First-principles data

rhombohedral yttrium scandium indium nitride (Y2ScInN4) in R3m, #160 by PBEsol => electron effective mass 0.37 mₑ
tetragonal zinc tin oxide (ZnSnO2) in P4mm, #99 by LDA (remark: doubtful) => electron effective mass 0.86 mₑ
anhydrite (CaSO4) in Cmcm, -0.8% uniaxial strain along [100] by LDA => electron effective mass 0.53 mₑ
tetragonal barium zirconium lead oxide (Ba2ZrPbO6) in P4/mmm, #123 by vdW-DF-C09 => electron effective mass 0.27 mₑ
monoclinic GeSi3O8 in C2/m, #12, +2.4% biaxial strain in the (001) plane, other dimensions held by PBEsol => electron effective mass 0.37 mₑ
monoclinic Ge2Sc2S2Te3 in Cm, #8 by r²SCAN => electron effective mass 0.60 mₑ
Sc2InGaO6 in R3 by PBEsol => electron effective mass 0.38 mₑ
Bi2PbSnO6 in R-3 by LAK => electron effective mass 0.62 mₑ
ordered inverse spinel dimagnesium titanate, -4.5% biaxial strain in the (001) plane, other dimensions held by r²SCAN => electron effective mass 2.16 mₑ
Rb6BiAs in P4/mmm, at 6 GPa by PBE => electron effective mass 0.14 mₑ
trigonal Zr3Si5C8 in P3m1, #156, -1% uniaxial strain along [0001] by RPBE => electron effective mass 0.93 mₑ
rhombohedral lanthanum gallium scandium oxide (LaGaSc2O6) in R3, #146, -1.2% biaxial strain in the (10-10) plane by PBE (remark: doubtful) => electron effective mass 3.09 mₑ
monoclinic germanium(IV) oxide (GeO2) in Cc, #9, -0.75% biaxial strain in the (001) plane by PBE => electron effective mass 0.50 mₑ
rhombohedral tin bismuth tantalum oxide (Sn2BiTaO6) in R-3, #148 by r²SCAN => electron effective mass 0.98 mₑ
hexagonal tungstia in P6/mmm, #191, +1.5% shear strain between [11-20] and [1-100] by PBE => electron effective mass 0.26 mₑ; vs observed: unstrained WO3 (P21/c): electron mass = 0.9 m_e (298 K, approximate value)
BiSbSe3, two-dimensional (2D) nanosheet, +2.25% biaxial strain in its plane by PBEsol => electron effective mass 0.10 mₑ
monoclinic GeSn2N4 in Pm, #6 by GLLB-SC => electron effective mass 0.17 mₑ
rhombohedral trisodium thioantimonite (Na3SbS3) in R3c, #161, at 6 GPa by PBEsol => electron effective mass 0.72 mₑ
tetragonal Hf2SnSiO8 in I-4m2, #119 by LDA => electron effective mass 0.56 mₑ
Pb2ScNbO6 in P4/mmm by PBE (remark: doubtful) => electron effective mass 0.44 mₑ
trigonal lead cadmium telluride (PbCdTe2) in P3m1, #156 by PBEsol (remark: doubtful) => electron effective mass 0.32 mₑ
nitratine (nitrate of soda), at 4 GPa by PBEsol => electron effective mass 2.58 mₑ
orthorhombic SnGeO4 in Pnc2, #30, +1.5% biaxial strain in the (001) plane by rev-vdW-DF2 => electron effective mass 0.16 mₑ
tetragonal PbHfO2S in P4/mmm, #123 by PBE => electron effective mass 0.19 mₑ